Computed values

According to DFT (r2SCAN), silicon carbide (SiC) in P63mc, no. 186 (6H) has a Bader charge of Si (on the site beside 4 C) of 2.76 e and a Bader charge of C (on the site beside 4 Si) of -2.76 e. At the DFT (r2SCAN) level, an Ag dopant on a Mg site in ordered Mg0.25Zn0.75Se in P-43m, no. 215 (chemically ordered alloy) (remark: the spin is unsure) shows a unpaired electrons (charge 0) of 1 and a unpaired electrons (charge -1) of 0.0. According to r2SCAN+rVV10, the reaction Si-O + NH3 → Si-NH2 + H-O of one molecule with one Si-O bond in La2Si2O7 in non-crystalline form (first-order saddle point, one 1.61 Å bond chosen as representative, attacked Si (4 O), leaving O (1 Si, 2 La, at 95° and 139° to the bond)) (remark: a learned potential made the glass; other bonds change too; the attacked bond doesn't fully break) has an imaginary wavenumber with the rest of the glass held still of 721 cm-1, a distance from the attacked Si to the leaving O of 1.72 Å, a distance from the attacked Si to the molecule's N of 2.13 Å, a distance from the molecule's N to the transferred H of 1.44 Å and a distance from the leaving O to the transferred H of 1.10 Å. At the hybrid DFT (HSE06) level, Mo on Al's site in α-Al2O3 in R-3c (net spin 2 μB at charge -1 and 1 μB at charge -2) shows a mass-weighted displacement ΔQ between the charge states (-1/-2) of 1.53 amu^½ Å and a largest displacement of an atom between the charge states (-1/-2) of 0.13 Å. According to PBEsol on rescaled r2SCAN geometries, an additional F atom in a-Hf41Si11N48 (mean of the supercells, without zero-point correction) (remark: not checked against measurements; a most stable site has a host atom moved to another place, and a lower one may have been missed; a learned potential made the glass) has a solution energy at the most stable site (per atom, from F2 gas) of -4.90 eV. According to RPBE//r2SCAN+rVV10, the removal of one surface atom as GeI4(g) on Ge(100)-p(2×2) + 12.5 I/nm², adsorbed on the bare buckled-dimer surface (1.28 nm² surface cell) (remark: not checked against measurements; a lower structure may exist; a rebuilt layer, which a real surface needn't reach; an upper bound) has a removal energy (at the easiest site found, with any ligands taken from the surface) of -0.35 eV. According to rev-vdW-DF2, the reaction Ni(CH2CHCH2)(Cp)* → Ni(CH2CHCH)(Cp)* + H* on Al-terminated NiAl(100) (remark: this method puts whole depositions too far uphill) has a reaction energy (each species adsorbed separately) of -0.39 eV. At the PBEsol on r2SCAN geometries level, In on W's site in amorphous W39Si23N38 (mean over sites) (remark: not checked against measurements; a learned potential made the glass; some hops differ from the host atom's; sites were chosen for an easy hop of the host's atom) shows a binding energy to a neighbouring W vacancy (positive if they attract) of 0.66 eV. At the DD-PBE0 on HSE06 geometries level, a Hf dopant on an Y site in C-type yttrium oxide (charge state 0, total spin 1/2, Y site with CN = 6 (avg. Y–O 2.28 Å), point group ≈ C1) shows a net spin on all the Hf atoms of 0.00 electrons, a net spin on all the O atoms of 0.39 electrons and a net spin on all the Y atoms of 0.60 electrons. At the RPBE on rescaled r2SCAN geometries level, I migration by the interstitial mechanism in Al in Fm-3m (at rest I takes a site of Al and pushes that atom out) (remark: not checked against measurements; the small cell strains the interstitial, raising its energy; the small cell strains the saddle, raising its energy; a lower path may have been missed; reaching this path from the most stable site may cost more) shows a migration barrier for diffusion in three dimensions (without zero-point energy) of 0.85 eV and a migration barrier for diffusion in three dimensions (with zero-point energy from r2SCAN) of 0.85 eV. According to DFT (r2SCAN), the Cl-O complex (off-center substitutional Cl at the Ru site, interstitial O) in ruthenium (Ru) in P63/mmc, no. 194 (supercell of 96 sites, pair distance 4.22 Å, 1 shared host neighbour, Cl with 4 and O with 4 neighbouring Ru) (remark: not checked against measurements; may include binding to the vacancy beside Cl; the interaction reaches far, so further shells and periodic images may matter) has a binding energy (positive if they attract) of 0.287 eV. At the ωB97M-V/SMD//B3LYP-D4 level, the aqueous cleavage of the Si-C bond of Si(OH)3-C6H5 (a cluster model of a low-k film, as made or after a plasma) by HF (3 more waters included explicitly, 1 mol dm⁻³ etchant, proceeds directly with no adduct) (remark: this method missed its lab check; the change with temperature is unreliable) shows a Gibbs energy barrier at 80 °C (largest rise from the reactants or any minimum reached first) of 136.2 kJ/mol and a log10 of the Eyring rate per bond in s⁻¹ (80 °C, 1 mol/L of etchant) of -7.3.